First-principles data

At the harmonic transition-state theory on rev-vdW-DF2 level, the reaction N2H4* → 2 NH2* on Rh(111) precovered with 1.3 hfac per nm² (1.57 nm² cell, hfac: hexafluoroacetylacetonate) (remark: this method missed its lab check on clean surfaces' barriers; any barrier to entering the layer is left out) shows a log10 of the reaction probability per collision from the gas (300 °C, if the layer doesn't block it) of 0.0.

According to harmonic transition-state theory on RPBE//rev-vdW-DF2, (CH₃)₃CNH₂* → CH₃C(CH₂)(CH₃)NH₂* + H* on ethylbenzene-precovered Ru(0001) (1.3 molecules/nm²) (1.59 nm² cell, PhEt: ethylbenzene) (remark: any barrier to entering the layer is left out; may be too fast, as any rise to the separated fragments isn't counted) has a log10 of the reaction probability per collision from the gas (300 °C, if the layer doesn't block it) of -13.8.

According to harmonic transition-state theory on rev-vdW-DF2, the reaction TiCpCl3* → TiCl3* + (Cp)* on Si-terminated C54-TiSi2(111) precovered with 17.6 Ti per nm² (supercell area of 1.36 nm²) (remark: this method missed its lab check on clean surfaces' barriers; DFT didn't follow the whole path; may be too fast, as any rise to the separated fragments isn't counted) has a log10 of the reaction probability per collision from the gas (300 °C) of 0.0.

At the harmonic transition-state theory on r2SCAN+rVV10//rev-vdW-DF2 level, the reaction Al(CH3)3* → Al(CH3)2* + CH3* on Al-terminated Al3Ta(110) precovered with 15.1 F per nm² (1.4 nm² cell) (remark: the same calculation in rev-vdW-DF2 missed its lab check on clean surfaces' barriers; the layer has a lower arrangement that the search missed; the surface itself rearranges; counts from the reactant's rearranged layer; the top may be too high, as its layer is in a higher form than the reactant's; the search may have missed a lower arrangement of the layer; may include a further rebuilding of the surface; the path may rise further; any barrier to entering the layer is left out; only an estimate, as no saddle converged; may be too fast, as any rise to the separated fragments isn't counted) shows a log10 of the reaction probability per collision from the gas (300 °C, if the layer doesn't block it) of 0.0.

At the harmonic transition-state theory on optB88-vdW//rev-vdW-DF2 level, the reaction Si2H6* → 2 SiH3* on Ni-terminated δ-Ni2Si(100) (axes b < a < c) precovered with 2.9 PF3 per nm² (supercell area of 1.05 nm²) (remark: the same calculation in rev-vdW-DF2 missed its lab check on clean surfaces' barriers; the barrier may be too high, as the path starts above the reactants' lowest state; the saddle has no imaginary mode on a rigid slab; the layer rearranges into a higher form than its reference, and a lower one may exist; the barrier may be too low, as DFT didn't follow the whole path; an earlier saddle may be higher) shows a log10 of the reaction probability per collision from the gas (300 °C, if the layer doesn't block it) of 0.0.

At the harmonic transition-state theory on RPBE//rev-vdW-DF2 level, the reaction MoO2I2* → MoOI2* + O* on Mo(110) precovered with 14.3 Al per nm² (1.12 nm² cell) (remark: may be too fast, as any rise to the separated fragments isn't counted) shows a log10 of the reaction probability per collision from the gas (300 °C) of 0.0.

At the harmonic transition-state theory on RPBE//rev-vdW-DF2 level, the reaction Ti(CH₃)Cl₃* → TiCl₃* + CH₃* on Al-terminated Al₃Ti(110) precovered with 7.1 CH₃ per nm² (supercell area of 1.4 nm²) (remark: the layer has a lower arrangement that the search missed; the saddle has no imaginary mode on a rigid slab; the program warned about an electronic state; the search may have missed a lower arrangement of the layer; the layer is metastable; a lower path may have been missed; may be too fast, as any rise to the separated fragments isn't counted) shows a log10 of the reaction probability per collision from the gas (300 °C, if the layer doesn't block it) of -24.7.

According to harmonic transition-state theory on optB88-vdW//rev-vdW-DF2, the reaction WCl₆* → WCl₅* + Cl* on Si-terminated tetragonal WSi₂(112) precovered with 4.8 CH₃ per nm² (supercell area of 1.24 nm²) (remark: the same calculation in rev-vdW-DF2 missed its lab check on clean surfaces' barriers; the barrier may be too high, as the path starts above the reactants' lowest state; the layer rearranges into a higher form than its reference, and a lower one may exist; any barrier to entering the layer is left out) has a log10 of the reaction probability per collision from the gas (300 °C, if the layer doesn't block it) of -0.1.

According to harmonic transition-state theory on rev-vdW-DF2, the reaction Ni(Me-amd)2* → Ni(CH3NC(CH3)NCH2)(Me-amd)* + H* on Ni/Si-terminated NiSi(111) precovered with 3.9 I per nm² (1.54 nm² cell, Me-amd: N,N'-dimethylacetamidinate) (remark: this method missed its lab check on clean surfaces' barriers; the barrier may be far too high, as the path may not begin at the reactant's lowest pose; the layer rearranges into a higher form than its reference, and a lower one may exist; may be too fast, as any rise to the separated fragments isn't counted) has a log10 of the reaction probability per collision from the gas (300 °C, if the layer doesn't block it) of 0.0.

At the harmonic transition-state theory on RPBE//rev-vdW-DF2 level, the reaction RuO4* → RuO3* + O* on Ru/Si-terminated CsCl-type RuSi(110) precovered with 6.2 Cl per nm² (0.97 nm² cell) (remark: the saddle has no imaginary mode on a rigid slab; the surface itself rearranges; the layer rearranges into a higher form than its reference, and a lower one may exist; the search may have missed a lower arrangement of the layer; may be too fast, as any rise to the separated fragments isn't counted) shows a log10 of the reaction probability per collision from the gas (300 °C, if the layer doesn't block it) of 0.0.

According to harmonic transition-state theory on rev-vdW-DF2, the reaction SiH3N(CH3)2* → SiH2N(CH3)2* + H* on Si-terminated IrSi(011) (axes b < a < c) precovered with 3.8 PF3 per nm² (supercell area of 1.57 nm²) (remark: this method missed its lab check on clean surfaces' barriers; the layer rearranges into a higher form than its reference, and a lower one may exist; any barrier to entering the layer is left out; may be too fast, as any rise to the separated fragments isn't counted) has a log10 of the reaction probability per collision from the gas (300 °C, if the layer doesn't block it) of -3.8.

At the harmonic transition-state theory on optB88-vdW//rev-vdW-DF2 level, H loss from SiHCl₃* to give SiCl₃* and H* on the Si-terminated (110) facet of Mo₃Si already carrying 14.8 F adatoms per nm² (supercell area of 1.35 nm²) (remark: the same calculation in rev-vdW-DF2 missed its lab check on clean surfaces' barriers; the layer has a lower arrangement that the search missed; the surface itself rearranges; counts from the reactant's rearranged layer; the top may be too high, as its layer is in a higher form than the reactant's; may include a further rebuilding of the surface; the barrier may be too low, as DFT didn't follow the whole path) shows a log10 of the reaction probability per collision from the gas (300 °C, if the layer doesn't block it) of -14.1.